Computed values

[transition-state theory on rev-vdW-DF2//r²SCAN+rVV10] clean copper (111) surface, reaction RuO4 → RuO3* + O* at a full inhibitor layer of benzenethiol (bound by PhSH → C6H5S* + ½ H2; 5.4 per nm²), less one molecule per cell,, 1.48 nm² surface unit cell, gas-phase pressure of 10 Pa (remark: not checked against measurements; from a constrained structure, not a true saddle; the adsorbed precursor is ionized, so this holds only at about one per cell; the inhibitors move aside, over an unknown barrier; the top may be a constrained point on the way into the layer; with estimated vibrations): log10 of net reaction events per site per second at 150 °C, disregarding competing reactions = -5.1, log10 of net reaction events per site per second at 250 °C, disregarding competing reactions = -4.1, log10 of net reaction events per site per second at 350 °C, disregarding competing reactions = -3.3
[ωB97M-V/C-PCM//B3LYP-D4] the aqueous cleavage of the Si-N bond of Si(NH2)2-NH in the ring Si(NH2)2NH(SiH2NH)3 (a cluster model of silicon nitride) by HF, 3 further explicit waters, etchant at 1 mol/L, associative path (remark: this method missed its lab check): G_rel of the product complex (25 °C, reference: infinitely separated reactants) = -66.9 kJ mol⁻¹
[DD-r²SCAN] HfSiO4 (No. 141), vacancy–F complex (Va_Si–F_O), lowest formation energy configuration for each q (remark: not checked against measurements): P_min (q = -3, EF at VBM), lowest principal value of the elastic dipole tensor Pij (P > 0 for expansion) = 11.3 eV, intermediate principal double-force moment of the defect (elastic dipole, positive = expansive), charge -3, Fermi level at the top of the valence band = 13.2 eV, P1 in the -3 charge state for EF = Ev (elastic dipole principal values ordered P1 ≥ P2 ≥ P3, positive for dilatation of the crystal) = 20.7 eV
[DFT-r2SCAN] W, substitutional Nb (Nb_W) (remark: the same calculation in PBEsol missed its lab check): trace of the relaxation volume tensor = 1.6 Å3, slope of the defect formation energy versus biaxial strain in the (110) plane (tensile positive) = -39 meV/%, slope of defect formation energy vs. axial tensile strain, uniaxial stress in the [100] direction = -15 meV/%
[RPBE] asymmetric 27.8° grain boundary (2 -8 7)/(-10 4 1) (Σ13) in bcc Mo (remark: not checked against measurements): grain boundary energy (γgb) = 1.94 J/m2
[ωB97M-V/SMD//B3LYP-D4] third intermediate in the aqueous cleavage of the Si-N bond of SiH2(NH2)-NHSiH3 (a cluster model of hydrogen-rich nitride or polysilazane) by F⁻, 3 further explicit waters, etchant at 1 mol/L, associative path; at this point: adduct: Si-N Wiberg bond order (bond to the leaving group) = 0.57, central Si atomic charge (IAO) = 1.31 e, q_IAO(leaving N) = -1.16 e
[ωB97M-V/C-PCM//B3LYP-D4] breaking of the Si–C bond in Si(OH)3-CH2SiH3 (model cluster for SiC or SiCO) by aqueous HF, dissociative reaction path, 1 M etchant, 4 added explicit waters (remark: this method missed its lab check; the change with temperature is unreliable): lg(k/s⁻¹) per bond from Eyring theory at 80 °C and c(etchant) = 1 mol/L = -12.8
[r²SCAN+rVV10] vacuum-separated Hf0.5Zr0.5O2 (001) slab containing 2 cation planes and constructed from the non-centrosymmetric orthorhombic structure (space group Pca2_1), c is the polar axis, cation planes alternate between Hf and Zr, top and bottom surfaces each have 2 O replaced by 2 × 2 F per cell (26 Å²), face names follow the as-cut polarization (remark: not checked against measurements; the film left that phase as it relaxed, and what it became depends on the search): surface excess energy per unit area, averaged over the top and bottom surfaces and referenced to the crystal and free HF and H2O at 0 K = -1.450 J/m2, energy above the monoclinic bulk (space group P21/c), with HF and H2O referenced to the free molecules at 0 K = -1157.0 meV per cation, electron potential energy in vacuum outside the positive polar surface minus that outside the negative one = 0.00 eV
[DFT-r2SCAN] 3C-SiC (No. 216), vacancy–N complex (Va_C–N_C), in the lowest-lying minimum on its diffusion path (remark: a rival form or path lies close; not checked against measurements): relaxation volume of the defect with charge +1, electron chemical potential at the VBM = -4.7 Å3, relaxation volume for q = +1, EF at the CBM = -5.1 Å3
[rev-vdW-DF2] TiSi (Pnma), (111) surface, outer planes as cut: Si/Ti/Si/Si at depths of 0.0/0.1/0.8/1.1 Å, axes: 6.5 × 3.6 × 5.0 Å (remark: not checked against measurements): work function φ = 4.44 eV
[rev-vdW-DF2//r²SCAN+rVV10] AlCl3 on clean GaSb(110), molecular adsorption, coverage 0.63 nm⁻² (remark: the same calculation in r2SCAN+rVV10 missed its lab check; counts from the monomer, though the vapour can be largely dimers): Ead (negative values indicate attraction to the surface) = -1.60 eV
[r²SCAN+rVV10] Si0.5Ge0.5(100)-(2×1) with its dimer atoms each bearing one Cl, etch step (*Ge)(*Si)SiCl2 + HCl(g) → (*Si)SiCl3 + *GeH (HCl breaking the Si-Ge back bond; once the site has reacted with 1 HCl), 1.22 nm² surface cell (remark: not checked against measurements; includes the strain of a crowded layer; one random arrangement of the alloy): adsorption energy of the unreacted molecule (negative = exothermic) = -0.17 eV, energy change of reaction from isolated reactants to product, best site found = -0.39 eV
[HSE06 ΔSCF on r²SCAN geometries] amorphous In2O3, In atom (with a share of the trapped electrons; neighbours O at 2.08, 2.13, 2.17 and 2.59 Å; nearest metal In at 2.89 Å; 1.43 Å from the defect) at an O vacancy holding one H (charge -1; as H on metal; the missing O was bonded to 3 In; nearest metals In at 1.4 Å, In at 1.9 Å, In at 2.3 Å, In at 3.1 Å and In at 3.8 Å) (remark: not checked against measurements; a learned potential made the glass; metals trap two of the electrons, and in HSE06 such forms are almost never as stable as charge +1; without the cell's charged background, about 0.2 eV higher per unit of positive charge): In 3d binding energy relative to the average for indium in the defect-free film = -0.08 eV
[DFT (LDA)] B-doped wurtzite AlN with B on 4.17% of cation sites, -1% biaxially strained (0001) film, disorder represented by a single Al46B2N48 SQS, concerted polarization flip through the flat-layered hexagonal structure (remark: not checked against measurements): energy barrier to polarisation reversal, ΔEb = 479.1 meV per formula unit, energy offset of the reversed-polarization state from the starting state, without dopant migration = 0.0 meV per formula unit
[optB86b-vdW] van der Waals stack of two oppositely oriented SnSe2 monolayers in the AbC AcB arrangement, out-of-plane pressure of 2 GPa, stacking labeled bottom to top, anions in uppercase (remark: not checked against measurements): potential step (top vacuum minus bottom vacuum) = 43.8 mV, interlayer C-mode frequency (rigid-layer approximation) = 25.3 cm⁻¹, out-of-plane rigid-layer mode frequency = 39.2 cm⁻¹, electrostatic potential offset Δφ of the upper layer relative to the lower (averaged over atomic positions) = 50.0 mV
[RPBE//rev-vdW-DF2] CCC* dissociation into C2* and C* on the Al/Rh-terminated RhAl(110) surface (remark: not checked against measurements): reaction energy relative to isolated adsorbed species, without coadsorbate interactions = 0.18 eV
[r²SCAN+rVV10] a free-standing (101) film of 6 cation layers cut from tetragonal (P42/nmc) HfO2, indexed on a 3.6 × 3.6 × 5.2 Å cell, bare, doped with 2 In for Hf and 1 O vacancy per 45 Å² cell, dopants in the middle layers (remark: not checked against measurements; the doped film is only metastable): avg. effective CN of In = 6.25, mean In–ligand bond length = 2.201 Å, average Bader charge on the indium atoms = 1.99 e, shortest In–In distance = 3.57 Å, minimum distance between In and the oxygen vacancy = 2.18 Å, average bond vector change in regions remote from the dopants = 0.13 Å
[HSE06 on r²SCAN geometries] amorphous In-Ga-Zn oxide (In:Ga:Zn = 2:2:1), defect-free (remark: such values missed their lab check; a learned potential made the glass): ¹⁷O ⟨abs(C_Q)⟩ (mean over 8 quenched cells) = 4.13 MHz, smallest site-averaged ¹⁷O C_Q magnitude among 8 quenched models = 3.85 MHz, mean absolute C_Q(¹⁷O), max. of 8 quenched samples = 4.30 MHz, scatter (1σ) of the mean size of the quadrupole coupling C_Q of ¹⁷O (over 8 quenched samples) = 0.16 MHz, mean size of the quadrupole coupling C_Q of ⁶⁷Zn (mean over 8 quenched samples) = 20.9 MHz, mean size of the quadrupole coupling C_Q of ⁶⁷Zn (lowest of 8 quenched samples) = 17.6 MHz
[HISS] Ga dangling bond (backed by three N) with added Cl near the interface of Al2SiO5 on GaN(0001), d = 0.8 Å into GaN, interface 1: Ga-polar GaN(0001)/Al2SiO5 (remark: one site in one model; a metastable level in HSE06; a lower structure may be missing; the passivant also bonds to other atoms; includes a wider rearrangement of the stack; the same calculation in HSE06 missed its lab check): (+2/+1) charge transition level above the VBM of GaN = 1.57 eV, (+1/0) charge transition level above the VBM of GaN = 0.44 eV
[r²SCAN+rVV10] methylated amorphous SiO2 (a model of SiOCH), with 2.8 Si-CH3 and 1.4 OH per nm², reaction OH* + Hthd → thd* + H2O (Hthd = 2,2,6,6-tetramethyl-3,5-heptanedione (enol)), 1.45 nm² cell (remark: not checked against measurements; one patch of a glass that a learned potential made; the slab may have a lower form): reaction energy between isolated reactants and isolated products = -0.09 eV
[rev-vdW-DF2] MeCpH adsorbed on Al/Sc-terminated Al3Sc(111), MeCpH: 1-methylcyclopentadiene: shortest adsorbate-to-substrate C–Sc bond distance = 2.39 Å, shortest adsorbate-to-substrate C–Al bond distance = 2.16 Å, maximum C–C bond distance in the adsorbate = 1.54 Å
[r²SCAN+rVV10] a 3-atom Ag cluster on Ru(0001), with a quarter layer of O in hcp hollows (2×2), unreacted with the surface (remark: this method missed its lab check; the slab's magnetism may be an artefact): energy of the heaped or upright form less the flat-lying form = 0.94 eV
[ωB97X-D3(BJ)] gaseous TiH2⁻, quartet, anion of: titanium dihydride (remark: a ground state's spin is unsure): harmonic vibrational wavenumber (mode 1 of 3, in increasing order) = 451 cm⁻¹, harmonic vibrational wavenumber (mode 2 of 3, in increasing order) = 1233 cm⁻¹, harmonic vibrational wavenumber (mode 3 of 3, in increasing order) = 1320 cm⁻¹
[DFT-r2SCAN] low-density amorphous structure of InGaZnO4 at 4.75 grams per cubic centimetre, In atom (neighbours O at 2.09, 2.10, 2.11, 2.12 and 2.15 Å; nearest metal Zn at 2.97 Å; 4.78 Å from the defect) at an O vacancy (charge +1; the missing O was bonded to 1 In and 2 Zn; nearest metals In at 1.9 Å, Zn at 2.4 Å, Zn at 2.7 Å, Ga at 3.2 Å and Ga at 3.4 Å) (remark: not checked against measurements; a learned potential made the glass; this method's Ga and In couplings were 30 to 70% too small in two measured radicals; the isotropic part lacks core polarization; this form is never the stable one in HSE06): isotropic ¹¹⁵In HFCC = 171 MHz, ¹¹⁵In hyperfine interaction along the principal axis of weakest coupling = 170 MHz, principal ¹¹⁵In hyperfine coupling constant of intermediate magnitude = 171 MHz, principal hyperfine parameter Aii of ¹¹⁵In (largest in magnitude) = 173 MHz